First-principles data

zinc-blende Si<sub>0.5</sub>Ge<sub>0.5</sub> (F-43m), germanium vacancy complexed with fluorine at an interstitial site, an ordered alloy, charge -1, spin 1, about Cs symmetry, nucleus: Ge with 3 Si at 2.39 to 2.42 Å, with the most spin, mean of 3 alike / DD-PBE0 on HSE06 geometries / net spin on the atom (in its Voronoi cell): 0.284 electrons
In-Ga-Zn oxide (amorphous, 1:2:1 metal atomic ratio), O atom (bonded to 2 Ga and 1 Zn; 3.49 Å from the defect) at an O vacancy holding one H (charge -1; as H on metal; the missing O was bonded to 1 Ga and 3 Zn; nearest metals Zn at 1.7 Å, Zn at 1.8 Å, Zn at 2.3 Å, Ga at 2.8 Å and In at 3.5 Å) / LAK on r2SCAN geometries (remark: such values missed their lab check; a learned potential made the glass; metals trap two of the electrons, and in HSE06 such forms are almost never as stable as charge +1) / quadrupole coupling C_Q of ¹⁷O: 4.96 MHz
amorphous Al<sub>2</sub>O<sub>3</sub> with 7.2 OH per 100 Å² of surface, reaction [C5HF6O2]* + Mo(CO)6 → [C5HF6O2]Mo(CO)5* + CO at a full inhibitor layer of hexafluoroacetylacetone (enol) (bound by Hhfac + OH* → C5HO2F6* + H2O; 2.7 per nm²), 1.11 nm² cell, gas at 10 Pa / transition-state theory on rev-vdW-DF2//r2SCAN+rVV10 (remark: not checked against measurements; from a constrained structure, not a true saddle; one patch of a glass that a learned potential made; the slab has a lower form; with estimated vibrations) / Arrhenius activation energy of the reaction from the adsorbed state (250 °C): 1.93 eV / log10 of the rate constant of the reaction from the adsorbed state in s⁻¹ (250 °C): -6.3 / log10 of the reverse rate constant in s⁻¹ (250 °C): 7.4 / log10 of the reaction probability per collision (250 °C): -19.9
Si(100)-(2×1):H with one H bonded to each Si of every dimer, band of the rock of CH3 bonded to N (mixed with the rock of CH3 bonded to C; the lower in wavenumber of 2 such; 2 modes per cell) at the reacting site after the step Si-H* + Hf(NEtMe)4 → Si-NEtMe* + HfH(NEtMe)3, 1.2 nm² cell / r2SCAN+rVV10 (remark: the product may have lower forms) / harmonic wavenumber (intensity-weighted mean): 1124 cm-1